Simulation summary

Within RPA@r2SCAN, cubic BaMg3O4 [Pm-3m] (remark: doubtful: the cell and its end members may not have kept one structure) is found to have an excess enthalpy over a mechanical mixture of Fm-3m MgO and Fm-3m BaO of 708.1 meV per atom.
hexagonal MoN3Ta2 [P-62c] was studied in PET-OMat-S (machine-learned potential), where its shear modulus (VRH average) equals 145.7 GPa, its Young's modulus (Voigt–Reuss–Hill average) equals 377.1 GPa, its elastic stiffness c11 equals 466.8 GPa, its elastic stiffness c12 equals 243.8 GPa, its elastic stiffness c13 equals 182.0 GPa and its elastic stiffness c33 equals 600.5 GPa.
tetragonal MnNb4 [I4/m] was studied in PBEsol, where its N(E) within ~0.2 eV of E_F equals 0.881 states/eV per atom.
Hf2NbAg [P4/mmm] was studied in r2SCAN, where its atomic volume equals 19.8 Å^3/atom.
Within HSE06, monoclinic LaO8ScTa2 [C2] is found to have a calculated direct gap E_g,dir of 5.441 eV.
Within PBEsol, monoclinic Au2S2Se2SiZn [C2] is found to have a m_h* (harmonic average over directions) of 0.464 mₑ.
Within PBEsol, CsRbSrSe2O8 [R3m] is found to have an atomic volume of 16.9 Å^3/atom.
rhombohedral GaIn3N7Sc3 [R3m] (-0.5% isotropic strain within the (0001) plane) was studied in PBEsol, where its atomic volume equals 11.4 Å^3/atom.
rhombohedral Ga3RuZn2 [R-3m] was studied in mBEEF (remark: doubtful: it includes the strain energy of another functional's geometry), where its E_form equals -0.09 eV/atom.
cubic In2Lu6O [Fm-3m] was studied in r2SCAN (remark: doubtful: the result may have an error that comes from the set-up or the analysis), where its shear modulus (VRH average) equals 42.57 GPa, its Young's modulus (Voigt–Reuss–Hill average) equals 107.5 GPa, its elastic stiffness c11 equals 117.5 GPa, its elastic stiffness c12 equals 54.14 GPa and its elastic stiffness c44 equals 51.86 GPa.
Within SCAN+rVV10, Zr2SbP [P63/mmc] is found to have a N(E) within ~0.2 eV of E_F of 0.234 states/eV per atom.
orthorhombic CsH2I [Pmmn] was studied in r2SCAN+D3(BJ) (remark: without LO-TO splitting), where its highest Γ-point phonon frequency equals 4347 cm^-1.
tetragonal Pt2ScSi2 [I4/mmm] was studied in LDA (remark: doubtful: it includes the strain energy of another functional's geometry), where its E_form equals -0.93 eV/atom.
HfAg2 [P6/mmm] was studied in r2SCAN (remark: without LO-TO splitting), where its highest Γ-point phonon frequency equals 182 cm^-1.
hexagonal Mg3O4Zn [P-6m2] (at p = 3 GPa) was studied in r2SCAN, where its atomic volume equals 10.8 Å^3/atom.
trigonal lithium hexafluorotitanate (Li2TiF6) [P-31m] was studied in r2SCAN (remark: doubtful: two programs disagree under PBEsol), where its average lattice thermal conductivity at 300 K equals 4.604 W/mK, its 300 K lattice thermal conductivity (LTC) transverse to the c axis equals 3.913 W/mK, its κ_ph ∥ c at 300 K equals 5.986 W/mK and its average lattice thermal conductivity of the isotopically pure crystal at 300 K equals 4.620 W/mK.
trigonal RbSTl [P3m1] was studied in PET-OMat-S (machine-learned potential), where its E_form equals -0.71 eV/atom.
tetragonal BaMgPt2Zn [I-4m2] was studied in LDA, where its atomic volume equals 20.5 Å^3/atom.
rhombohedral CdIn4SSb4 [R3m] was studied in PET-OMat-S (machine-learned potential), where its atomic volume equals 34.7 Å^3/atom.
Within r2SCAN, orthorhombic Cu2HfRb2S4 [C222] is found to have an atomic volume of 24.2 Å^3/atom.
Within PBEsol, trigonal Au2InLaO4 [P-3m1] (remark: without LO-TO splitting) is found to have a highest Γ-point phonon frequency of 659 cm^-1.
trigonal AlCaF6In [P312] was studied in r2SCAN, where its E_form equals -3.47 eV/atom.
Within r2SCAN+rVV10, MoO2I2 [C2/c] is found to have a N(E) within ~0.2 eV of E_F of 0.145 states/eV per atom.
Within PET-OMAD-S (machine-learned potential), cubic BaKLaO6W [F-43m] is found to have an atomic volume of 15.9 Å^3/atom.
monoclinic GeK2S3SeTh [Pm] was studied in PET-OMat-S (machine-learned potential), where its atomic volume equals 28.0 Å^3/atom.
Within PBEsol, hexagonal CN4Nb4Ta [P-6m2] is found to have an E_form of -1.13 eV/atom.
Ge5HfN8 [R-3m] was studied in PBEsol (remark: without LO-TO splitting), where its highest Γ-point phonon frequency equals 833 cm^-1.
AlP [P42/mnm] was studied in r2SCAN, where its atomic volume equals 21.5 Å^3/atom.
Within DD-PBE0, cubic AsBaInO6Sr [F-43m] is found to have a calculated direct gap E_g,dir of 2.493 eV.
Within HSE06, cubic CCdSc3 [Pm-3m] is found to have a calculated band gap E_g of 0.00 eV.
Within r2SCAN, orthorhombic C3MoNTi3 [Amm2] is found to have an electron-phonon coupling strength λ of 0.672 and an electron mean free path at 300 K of 3.582 nm.
Within PBE0+SOC, ZnHg4Se5 [I-4m2] is found to have a calculated band gap E_g of 0.69 eV.